Computed values

1. monoclinic Ag4Al3(010) slab (Cm), film 4.4 angstroms in thickness: r2SCAN+D3(BJ) work function φ 4.4 eV
2. palmierite-type Ba3Nb2O8, point defect Cs_{Ba} (4-fold site), on 1 of 6 sublattice sites: DFT (PBEsol) ΔE_sub 5.3 eV
3. La3RuIn (P63/mmc), (10-10) surface, 6.5 Å film: r2SCAN+rVV10 surface energy per unit area 0.8 J m-2
4. Cs2Rh2NiS4 (Fmmm), (110) surface, 5.1 Å film: DFT-LDA magnetic moment per atom 0.1 μB per atom
5. L12 Pt3Ag (Pm-3m), point defect As_{Ag}, on 1 of 8 sublattice sites: optB88-vdW (remark: doubtful: it includes the strain energy of another functional's geometry) ΔE_sub -0.1 eV
6. SnSi5C2Ge4 (P1), neutral C vacancy (next to 3 Si and 1 Sn), 24-atom cell, from the pure elements: DFT-LDA (remark: doubtful: it includes the strain energy of another functional's geometry) defect formation enthalpy ΔHf -2.1 eV
7. trigonal Ba3Sc2ZrO9 (P-3m1), point defect Mg_{Sc}, x_Mg = 25%: DFT-LDA DOS within ~0.4 eV of EF 0.904 states/eV per atom
8. monoclinic FeNi4(100) slab (C2/m), film 10.7 angstroms in thickness: PET-OMat-S (machine-learned potential) surface energy per unit area 2.4 J m-2
9. monoclinic Zn5SSe2Te2 (Cm): DFT (PBEsol) formation energy -0.6 eV/atom
10. tetragonal Y2CoZn(110) slab (P4/mmm), film 9.6 angstroms in thickness: MACE-MPA-0 (machine-learned potential) surface energy per unit area 1.0 J m-2
11. tetragonal SnHg3Se4 (I-42m): HLE16 computed band gap 1.0 eV
12. Rb2CaMgBi2 (P-4m2), neutral Rb-on-Ca antisite, 24-atom cell: r2SCAN meta-GGA total spin magnetic moment of the cell 1 μ_B, largest single-site spin moment (m_max) 0.145 μ_B
13. β-indium(II) selenide (P6_3/mmc), point defect Ir_{In}, on 1 of 16 sublattice sites: HSE06+D3(BJ) (remark: doubtful) total spin magnetic moment of the cell 0.500 μ_B, largest single-site spin moment (m_max) 0.294 μ_B
14. RbLiCrO4 (P63), Zn substituting for Li, 1 in 6: vdW-DF2 (remark: doubtful: it includes the strain energy of another functional's geometry) ΔE_sub 2.5 eV
15. hexagonal ordered Hf0.125Zr0.875N (P-6m2): DFT-LDA DOS within ~0.4 eV of EF 0.275 states/eV per atom
16. monoclinic Ca2GaAl2(010) slab (C2/m), film 8.9 angstroms in thickness: r2SCAN+SOC DOS within ~0.2 eV of EF 0.560 states/eV per atom
17. Ba3InO (Pm-3m): HSE06 hybrid DFT formation energy -1.3 eV/atom
18. monoclinic RuCoNi(100) slab (C2/m), film 10.5 angstroms in thickness: HISS DOS within ~0.2 eV of EF 0.297 states/eV per atom, spin polarization around the Fermi energy -11.90 %, largest single-site spin moment (m_max) 2.095 μ_B
19. tetragonal bismuth oxytelluride (I4/mmm), point defect Cl_{O}, on 1 of 10 sublattice sites: DFT (PBEsol) ΔE_sub 2.4 eV
20. Na2PdH4 (I4/mmm): HSE06 hybrid DFT computed widest gap in the density of states around EF 3.464 eV, computed HOMO-LUMO gap 3.464 eV
21. Ti4WGe3 (I4/mcm), (101) surface, 9.0 Å film: HSE06 hybrid DFT DOS within ~0.2 eV of EF 0.544 states/eV per atom
22. Ga3AlN4 (I-42m), neutral Ga vacancy (site 2 of 2), 32-atom cell: DFT-LDA (remark: doubtful: the moment doesn't fit the electron count, so bands are partly filled on this k-mesh) total spin magnetic moment of the cell 0.867 μ_B, largest single-site spin moment (m_max) 0.207 μ_B
23. Cs4CaF5 (I4/m): GAM DOS within ~0.2 eV of EF 0.151 states/eV per atom
24. orthorhombic ordered W0.25Mo1.75N (Pmm2), neutral point defect W_{Mo} (site 7 of 7), 24-atom supercell, referenced to the pure elements: SevenNet-l3i5 (machine-learned potential) defect formation enthalpy ΔHf 0.3 eV
25. RuO2 (Pa-3): WC DOS within ~0.4 eV of EF 0.545 states/eV per atom
26. UNiGa5 (P4/mmm), neutral Ni-on-Ga antisite (12-fold site), 28-atom cell: DFT-LDA (remark: not the ground state) DOS within ~0.4 eV of EF 1.079 states/eV per atom, spin polarization around the Fermi energy 27.00 %, largest single-site spin moment (m_max) 0.695 μ_B
27. RhAg7 (Fm-3m), neutral Ag-on-Rh antisite, 32-atom cell: HISS DOS within ~0.4 eV of EF 0.229 states/eV per atom
28. tetragonal Tl2HgSnTe4(100) slab (I-42m), film 4.2 angstroms in thickness: optB88-vdW conduction band minimum below the vacuum level 4.6 eV
29. NbMoN2 (P63/mmc), (11-20) surface, 7.2 Å film: r2SCAN meta-GGA work function φ 3.8 eV
30. tetragonal Rb2TiCl4Br2(100) slab (I4/mmm), film 10.7 angstroms in thickness: r2SCAN+D3(BJ)-ATM computed band gap 2.1 eV
31. trigonal indium antimony telluride (P-3m1), point defect P_{Te}, on 1 of 8 sublattice sites: r2SCAN meta-GGA DOS within ~0.4 eV of EF 0.300 states/eV per atom
32. monoclinic Ba2SrMg3O6 (C2): r2SCAN meta-GGA computed band gap 3.8 eV